formula; space group; system; functional; remark; result
monoclinic tellurium dioxide (TeO2); C2/c, no. 15; selenium incorporated on the tellurium sublattice, 1 in every 8 substituted; r2SCAN+rVV10; -; "unit-cell parameter a 7.217 Å; unit-cell parameter b 4.934 Å; c 5.222 Å; doped-site bond distance d_avg, averaged over the 4 nearest neighbours 1.863 Å; relative change in volume per atom -0.630 %"
Mg4Pd5Sn6; Cm; Ag substituting for Mg (site 3 of 4), 1 in 12; r2SCAN meta-GGA; -; "unit-cell parameter a 7.733 Å; unit-cell parameter b 4.474 Å; c 18.50 Å; doped-site bond distance d_avg, averaged over the 4 nearest neighbours 2.766 Å; relative change in volume per atom -0.122 %"
Rb2AgAuH6; I4/mmm; -; r2SCAN meta-GGA; -; "unit-cell parameter a 5.957 Å; c 9.119 Å"
Cd3Zn2S4Te; C2; Au substituting for Cd (site 1 of 3), 1 in 9; r2SCAN meta-GGA; -; "unit-cell parameter a 5.736 Å; unit-cell parameter b 29.69 Å; c 3.985 Å; doped-site bond distance d_avg, averaged over the 4 nearest neighbours 2.605 Å; relative change in volume per atom -1.085 %"
trigonal GeSi3; P31m, no. 157; phosphorus incorporated on the germanium sublattice (site 2 of 2), 11.1% P substitution; r2SCAN meta-GGA; -; "unit-cell parameter a 6.701 Å; c 6.337 Å; doped-site bond distance d_avg, averaged over the 4 nearest neighbours 2.354 Å; relative change in volume per atom -0.838 %"
1T-tin diselenide; P-3m1, no. 164; sodium incorporated on the tin sublattice, 1 in every 9 substituted; r2SCAN+D3(BJ); -; "unit-cell parameter a 3.897 Å; c 5.830 Å; doped-site bond distance d_avg, averaged over the 6 nearest neighbours 2.900 Å; relative change in volume per atom -3.040 %"
cubic strontium titanate; Pm-3m, no. 221; lanthanum incorporated on the strontium sublattice, 1 in every 8 substituted; r2SCAN meta-GGA; -; "unit-cell parameter a 3.916 Å; doped-site bond distance d_avg, averaged over the 12 nearest neighbours 2.723 Å; relative change in volume per atom 0.240 %"
monoclinic K2Y4Cu4Se9; C2/m, no. 12; -; r2SCAN meta-GGA; -; "unit-cell parameter a 14.24 Å; unit-cell parameter b 4.101 Å; c 16.48 Å"
rhombohedral NiB2VO6; R-3, no. 148; chromium incorporated on the nickel sublattice, 1 in every 4 substituted; DFT (PBEsol); not the ground state; "unit-cell parameter a 4.574 Å; c 14.18 Å; doped-site bond distance d_avg, averaged over the 6 nearest neighbours 1.994 Å; relative change in volume per atom 0.348 %"
tetragonal barium titanate; P4mm, no. 99; sulfur incorporated on the oxygen sublattice (next to 1 Ti), 16.7% S substitution; HSE06 hybrid DFT; -; "unit-cell parameter a 4.021 Å; c 4.365 Å; average distance from the dopant site to its nearest neighbor 2.352 Å; relative change in volume per atom 9.775 %"
monoclinic Ag2CdSnSSe3; Cm, no. 8; -; r2SCAN meta-GGA; -; "unit-cell parameter a 8.344 Å; unit-cell parameter b 8.452 Å; c 7.414 Å"
hexagonal Ta2Nb4CN5; P-6m2, no. 187; -; r2SCAN meta-GGA; -; "unit-cell parameter a 2.965 Å; c 17.23 Å"